SnS, doped with 10^18 cm⁻³ Na, grown at 550 °C with anion share 1 and 10^−2 bar of hydrogen, annealed at 250 °C; VASP (PBEsol with hybrid band edges) (remark: hydrogen from H2 or its compound with the anion, whichever gives it the lower chemical potential); log₁₀ of the free-hole density nh in cm⁻³: 19.46; log₁₀ of the concentration of compensating charges in cm⁻³: 13.02; supersaturation Δμ: -0.574 eV
magnesium-doped GaAs containing 30 mol% GaP, with a dopant concentration of 10^19.24 cm⁻³, after growth in 10^−2 bar of hydrogen at 1000 °C and anion share 0.8 followed by annealing at 500 °C; HSE (33% exact exchange) defect energies in mass action; log₁₀ of the free-hole density nh in cm⁻³: 19.19; supersaturation Δμ: 0.0178 eV
Si grown at 800 °C and doped with B to 10^20 cm⁻³; VASP (PBEsol with hybrid band edges); log₁₀ of the free-hole density nh in cm⁻³: 20.00; log₁₀ of the concentration of compensating charges in cm⁻³: 12.6; supersaturation Δμ: 0.399 eV
CuI, doped with 10^18.3 cm⁻³ Se, grown at 350 °C with anion share 0.6; VASP (PBEsol with hybrid band edges); log₁₀ of the free-hole density nh in cm⁻³: 18.90; log₁₀ of the concentration of compensating charges in cm⁻³: 18.44
GaAs, doped with 10^15.15 cm⁻³ Zn, grown at 875 °C with anion share 0.3 and 10^−1 bar of hydrogen, annealed at 475 °C; VASP (PBEsol); log₁₀ of the free-hole density nh in cm⁻³: 16.62; log₁₀ of the concentration of compensating charges in cm⁻³: 12.73; log₁₀ of the solubility C_sol in cm⁻³: 20.52; supersaturation Δμ: -1.69 eV
GeSi alloy (Si content: 45%, Al concentration: 10^20.55/cm³, growth: 600 °C in 10^−1 bar hydrogen, post-growth anneal: 300 °C); our DFT code (r2SCAN); log₁₀ of the free-hole density nh in cm⁻³: 20.55
4H-SiC, doped with 10^18.8 cm⁻³ Al, grown at 2200 °C with anion share 0.9 and 10^−1 bar of hydrogen; our DFT code (r2SCAN) (remark: hydrogen from H2 or its compound with the anion, whichever gives it the lower chemical potential); log₁₀ of the free-hole density nh in cm⁻³: 18.08; acceptor level EA: 0.160 eV; supersaturation Δμ: -1.55 eV
diamond (C), doped with 10^19.65 cm⁻³ B, grown at 1700 °C; our DFT code (r2SCAN); log₁₀ of the free-hole density nh in cm⁻³: 18.76; acceptor level EA: 0.244 eV; supersaturation Δμ: -0.573 eV